Simulation summary

At the DD-r2SCAN level, interstitial B in BN [F-43m] (net spin 0 μB at charge +3 and 1 μB at charge +2) (remark: one charge is never the lowest (negative U); such values missed their lab check) shows a lattice relaxation energy in charge state +3, starting from the relaxed structure of charge state +2 of 2.27 eV.

According to rev-vdW-DF2 on r2SCAN+rVV10 geometries, one He atom in non-crystalline As2Se3 (most favorable site in one cell, center to nearest glass atom 3.27 Å before insertion, shortest contact after insertion 3.38 Å for He–Se) (remark: not checked against measurements; a learned potential made the glass) has a solution energy (relative to the free gas, negative if bound) of -0.02 eV.